Computed values

formula	space group	case	functional	remark	result
1L-In₂S₃ (α-In₂Se₃ type)	-	at +2% biaxial strain, in a form with sixfold metals and the middle anion off-centre, on the polar form's lattice	DFT (PBEsol)	not checked against measurements	energy measured from that of the polar configuration 28.05 meV per 5-atom cell
the reaction CHCHCHCHCHCH* → 2 CHCHCH* on Ir(100)	-	-	r²SCAN+rVV10//rev-vdW-DF2	not checked against measurements	reaction energy with each species adsorbed separately -0.45 eV
purple plague (AuAl₂)	Fm3̄m, no. 225	Co substituting for Al (CoAl), element-rich limits at μ_i = μ_i(pure element) or where a vacancy formation energy reaches zero, other compounds neglected	r2SCAN meta-GGA	not checked against measurements	solution energy of Co under Au-rich conditions, relative to bulk Co 0.89 eV; solution energy of Co under Al-rich conditions, relative to bulk Co 1.61 eV
bare aluminum (111) substrate	-	band of the rock of CH3 bonded to N (the 2nd highest in wavenumber of 3 such; one mode per cell) at the reacting site before the step SiMe3* → SiMe2* + Me* (earlier: SiMe3(NMe2) dissociates at its bond to NMe2), 1.1 nm² surface cell	r²SCAN+rVV10	such values missed their lab check in r2SCAN+rVV10	harmonic wavenumber 1155 1/cm; harmonic wavenumber with deuterium substituted for hydrogen 938 1/cm
silicon carbide (SiC)	P6₃mc, no. 186	Cl on C's site at the C core of the basal 90° Shockley partial, 4H polytype, Burgers vector 1/3⟨1-100⟩, line along ⟨11-20⟩, glide plane (0001), core structure: glide set, with the double-period reconstruction, one defect per 12.3 Å of line	dielectric-dependent r²SCAN hybrid on r²SCAN geometries	the same calculation in r2SCAN missed its lab check in Si	dislocation binding energy with the Fermi level at the middle of the band gap, positive if attractive, defect charge +3 in the bulk and +1 at the dislocation core 2.96 eV
rutile germanium dioxide	P4₂/mnm, no. 136	Co substituting for Ge (CoGe), charge 0, spin 1/2, about D2h symmetry, nucleus: Ge with 6 O at 1.87 to 1.92 Å, 3.42 Å from the atom with the most spin, mean of 4 alike	HSE06 hybrid DFT	the isotropic part lacks core polarization	⁷³Ge Fermi contact hyperfine interaction -0.91 MHz; anisotropic ⁷³Ge hyperfine coupling constant b (A∥ = a + 2b) -0.05 MHz
gallium nitride (GaN)	-	P–As defect pair (PN–AsN), C1-symmetric defect with net charge +1	r2SCAN meta-GGA	-	mean separation of the defect's phosphorus atom from 4 neighbouring gallium atoms 2.227 Å; net spin magnetic moment 1 μB
Si0.5Ge0.5(100)-(2×1), with one H on each dimer atom	-	etch step (*GeH)(*Si)2Si(OH) + H2O(g) + H2O(g) → (*GeH)(*Si)Si(OH)2 + *SiH + H2O(g) (H2O breaking the Si-Si back bond, with a second H2O as the proton's relay), at the Si that starts bonded to O at 1.66, Si at 2.35, Si at 2.36 and Ge at 2.47 Å, whose 2.36 Å bond breaks, 1.22 nm² cell	r²SCAN+rVV10	one random arrangement of the alloy	vibrational zero-point correction to ΔE‡ with respect to the pre-reaction adsorption complex -0.13 eV; transition-state ZPVE relative to that of the separated reactants 0.07 eV; zero-point vibrational energy (ZPVE) correction to the coadsorption energy of the two unreacted molecules 0.20 eV; vibrational zero-point energy of the separated products relative to that of the separated reactants 0.02 eV
aqueous reaction H2O2 + Si(OH)3(OSi(OH)2(NHSiH3)) → SiH3(NH2) + Si(OH)2(OOH)(OSi(OH)3)	-	undissociated solutes at 1 mol L⁻¹ in pure water, no explicit solvent molecules	ωB97M-V/C-PCM//B3LYP-D4	checked against only a few measurements	free-energy change ΔG from reactants to products at 25 °C -19.9 kJ mol⁻¹
m-hafnium oxide	-	H–W defect pair (Hᵢ–W_Hf), net magnetization 2 μB (q = -1), 1 μB (q = -2), metastable geometry for q = -1	HISS	such values missed their lab check	Franck–Condon relaxation energy in charge state -1 after a vertical transition from charge state -2 1.74 eV; Huang–Rhys factor on the q = -1 potential energy surface, starting from the q = -2 structure 69; effective vibrational energy ħΩ of the charge -1 state along the -1/-2 configuration coordinate 22 meV; Franck–Condon relaxation energy in charge state -2 after a vertical transition from charge state -1 1.18 eV; Huang–Rhys factor on the q = -2 potential energy surface, starting from the q = -1 structure 44; effective vibrational energy ħΩ of the charge -2 state along the -1/-2 configuration coordinate 22 meV
tin dioxide (SnO₂)	P4₂/mnm, no. 136	rutile-type structure, uniaxial tension along [110], other stresses relaxed	r2SCAN meta-GGA	-	minimum eigenvalue of the acoustic tensor at 7.5% tensile strain 32.7 GPa
one H bound in an O vacancy of amorphous InGaSnZnO (atomic ratio In:Ga:Sn:Zn = 2:1:1:2)	-	mean over sites, Fermi level at the conduction band minimum, against ½O₂ and ½H₂	HSE06 (relaxed in HSE06)	a learned potential made the glass; not checked against measurements	ΔE_f (charge +1) 2.99 eV
VSi2	P6222	antisite disorder, long-range order parameter 0.76, where 1 is ordered and 0 random, begun with parallel moments, atoms at rest, averaged over directions, two spin channels in parallel	PBEsol + Kubo-Greenwood	not checked against measurements; spin mixing could raise it; the host has few or slow carriers, so it may be off severalfold	ρ_0 205 μΩ cm
amorphous indium-gallium oxide (2:1 In:Ga)	-	Ga atom (with a share of the trapped electrons; neighbours O at 1.86, 1.87 and 1.99 Å; nearest metal In at 2.64 Å; 4.09 Å from the defect) at interstitial H (charge -1; as a hydroxyl; nearest metals In at 2.5 Å, Ga at 2.6 Å, In at 2.6 Å, In at 2.7 Å and In at 3.3 Å)	LAK on r²SCAN geometries	such values missed their lab check; a learned potential made the glass; metals trap two of the electrons, and in HSE06 such forms are almost never as stable as charge +1; the sign means little, as η is near 1	nuclear quadrupole coupling constant C_Q of ⁷¹Ga -30.6 MHz; EFG tensor asymmetry 0.90
β-Ga2O3	C2/m	Au on Ga's site, on the Ga site with 6 O neighbours at a mean 2.00 Å, net spin 1 μB at charge +1 and 0 μB at charge 0	r2SCAN meta-GGA	-	total mass-weighted distortion ΔQ (+1/0) 2.34 amu^½ Å; maximum ionic displacement between the +1 and 0 charge states 0.29 Å
amorphous In-Ga-Zn oxide (In:Ga:Zn = 2:1:2)	-	In atom (with a share of the trapped electrons; neighbours O at 2.07, 2.12, 2.27 and 2.43 Å; nearest metal Zn at 2.56 Å; 2.67 Å from the defect) at interstitial H (charge -1; as a hydroxyl; nearest metals Zn at 2.4 Å, Zn at 2.5 Å, In at 2.7 Å, In at 2.9 Å and In at 3.0 Å)	HSE06 ΔSCF on r²SCAN geometries	not checked against measurements; a learned potential made the glass; it may ionize in a larger cell; metals trap two of the electrons, and in HSE06 such forms are almost never as stable as charge +1; includes a lasting rearrangement of the glass; without the cell's charged background, about 0.2 eV higher per unit of positive charge	ΔBE(In 3d) relative to the In mean in the defect-free film -0.89 eV
NbAl3	I4/mmm	D022 structure, under a constant hydrostatic pressure of 4 GPa, in tension along [100], other stresses relaxed, stress and strain counted from the hydrostatic state	r2SCAN meta-GGA	-	volume strain ε_V in tension at ε = 1% 0.5 %; volume strain ε_V in tension at ε = 2.5% 1.3 %; volume strain ε_V in tension at ε = 5% 2.8 %; volume strain ε_V in tension at ε = 7.5% 4.3 %; volume strain ε_V in tension at ε = 10% 5.8 %; volume strain ε_V in tension at ε = 12.5% 7.2 %
magnesium oxide (MgO)	-	B substituting for Mg (BMg), spin magnetic moments of 1 and 0 μB in charge states 0 and -1, respectively	DD-r²SCAN + one-dimensional multiphonon theory with HSE06 coupling	a lower electronic state was found; one vibration describes it poorly; such values missed their lab check badly, and real capture can be far faster	direct non-radiative multiphonon capture cross-section for electrons at 300 K, defect initially in charge state 0 5.8e-19 cm²
silver (Ag)	Fm3̄m, no. 225	vacancy-mediated migration of Na, substituting for Ag, as a complex with a vacant Ag site	r2SCAN meta-GGA	this method missed its lab check on differences between solutes	intrinsic diffusion activation energy (equilibrium vacancies) 1.33 eV; Q at fixed vacancy concentration 0.49 eV
Pca2_1 Hf₀.₅Zr₀.₅O₂(001) ferroelectric capacitor with Si-terminated CoSi₂(001) electrodes under short-circuit boundary conditions	-	8 cation planes thick, ordered alloy, fluorite-type CoSi2 strained to fit the film, abrupt single-domain model, polarization counted from cubic fluorite, with 1 O removed for each outermost cation at its top interface, at the bottom electrode	r²SCAN+rVV10	this method missed its lab check; the electrode is strained by up to 5.1%; electrons in the film probably pin an interface's barrier; includes any change in the interface's bonding	change in electron Schottky barrier height on polarization reversal (P away from minus toward the electrode) -0.31 eV
bare Mo(110)	-	band of the umbrella of CH3 bonded to two Mo and Pt (mixed with the umbrella of CH3 bonded to Pt; 2 modes per cell) at the reacting site after the step Pt(MeCp)Me3 → Pt(MeCp)Me2* + Me*, 1.1 nm² cell	DFT (PBEsol)	such values missed their lab check in r2SCAN+rVV10; other bonds also changed, which the equation doesn't show; the product may have lower forms	harmonic vibrational frequency (intensity-weighted average) 1130 1/cm
initial complex formed between RuH₂(PF₃)₃ and NH₃ in the gas phase before the oxidative-addition step that yields RuH₃(NH₂)(PF₃)₃	-	in the singlet electronic state	r²SCAN-D4//ωB97X-D3(BJ)	not checked against measurements	ΔH_298 with respect to the isolated reactants -138.7 kJ mol⁻¹
quartz (silica)	P3₂21, no. 154	Sn–S defect pair (SnSi–SO), charge +1, spin 1/2, about C1 symmetry, nucleus: O with 1 Si at 1.62 Å and 1 Sn at 1.91 Å, 3.04 Å from the atom with the most spin	HSE06 hybrid DFT	-	¹⁷O A_iso -7.40 MHz; axial component of the ¹⁷O hyperfine tensor, (A∥ − A_iso)/2 -4.82 MHz; quadrupolar coupling constant χ of oxygen-17 -5.92 MHz; asymmetry parameter of the electric-field-gradient (EFG) tensor 0.51; spin density integrated over the atom's Voronoi cell 0.027 electrons; l = 0 projected spin population in the atom's PAW sphere 0.001 electrons
amorphous-phase ZrF₄	-	ligand transfer F* + TiCl4 → Cl* + TiFCl3, which hands Cl to a top Zr atom (originally bonded to 6 F), 1.39 nm² supercell	r²SCAN+rVV10	one site of one small amorphous model	bond length of the newly formed Cl–Zr bond in the product state 2.32 Å